Computed values

Sc2Se2Te (Immm, #71) by GAM -> bulk modulus 38 GPa
ordered Al0.25In0.75Se (Pm-3m, #221) by MACE-MPA-0 (machine-learned potential) -> bulk modulus 33 GPa
ordered Ta0.5Nb0.5As0.5P0.5 (Pmm2, #25) by PBEsol -> bulk modulus 197 GPa
Be2SbN3 (Cmc2_1, #36) by r2SCAN -> bulk modulus 174 GPa
Ta4WRu (P4/mmm, #123) by MACE-MPA-0 (machine-learned potential) -> bulk modulus 286 GPa
ordered Si0.5Ge0.3Sn0.2 (R3m, #160) by PBEsol -> bulk modulus 69 GPa
Al5P2As3 (I-4m2) by PET-OMAD-S (machine-learned potential) -> bulk modulus 73 GPa
ordered InBr2.5Cl0.5 (P1, #1) by SevenNet-l3i5+D3(BJ) (machine-learned potential) -> bulk modulus 14 GPa